{"compound": "Y3Zn2Ga7", "space_group": "Cmmm", "method": "r²SCAN", "elastic constant (C11) [GPa]": 162, "elastic constant (C12) [GPa]": 52.0, "elastic constant (C13) [GPa]": 36.9, "elastic constant (C22) [GPa]": 141, "elastic constant (C23) [GPa]": 53.3, "elastic constant (C33) [GPa]": 137}
{"compound": "Rb3K3MgCl8", "space_group": "R-3m", "method": "r2SCAN+rVV10", "distance to the next valence band [eV]": 0.00}
{"compound": "PuGeF6", "space_group": "Fm-3m", "method": "r2SCAN shifted to the HSE06 gap", "onset of direct absorption at 10 per μm [eV]": 2.90, "direct absorption at 589 nm [per μm]": 0.00, "efficiency of an ideal solar cell 0.5 μm thick by direct absorption [%]": 6.7}
{"compound": "Ca2Pd3ZnGa4", "space_group": "P-4m2", "method": "r²SCAN", "electrons per atom (filled shells, Ga 4p)": 2.5, "band centre from the Fermi level (filled shells, Ga 4p) [eV]": -2.78}
{"compound": "LaGaSi", "space_group": "I41md", "method": "r²SCAN", "bulk modulus [GPa]": 80}
{"compound": "Ni2RhPt8", "space_group": "P-1", "method": "r²SCAN", "states at the Fermi level [per eV per atom]": 1.10}
{"compound": "Ti2MnIr2AuAl2", "space_group": "P-4m2", "method": "r²SCAN", "resistivity times mean free path along worst axis [×10⁻¹⁶ Ω m²]": 22.0}
{"compound": "Gd2Zr2O7", "space_group": "C2/m", "method": "r²SCAN", "electron mass (normal to the ab plane) [m_e]": 0.57, "electron mass (along b) [m_e]": 0.60, "electron mass (along a) [m_e]": 0.65}
{"compound": "Ni2FePdO6", "space_group": "R3", "method": "r2SCAN+U", "bulk modulus [GPa]": 197}
{"compound": "RbAg2F7", "space_group": "C2/c", "method": "r²SCAN", "electron mass (at 15° from a) [m_e]": 1.4, "electron mass (at 15° from the normal to the ab plane) [m_e]": 19}
{"compound": "GeS", "space_group": "Pmma", "method": "r2SCAN+rVV10", "interband ε2 (0.5 eV)": 7.8, "interband ε2 (0.75 eV)": 7.1, "interband ε2 (1 eV)": 4.2, "interband ε2 (1.25 eV)": 3.2, "interband ε2 (1.5 eV)": 2.9, "interband ε2 (2 eV)": 1.4}
{"compound": "La2MnNi9", "space_group": "Cmmm", "method": "r²SCAN", "formation energy [eV per atom]": -0.2}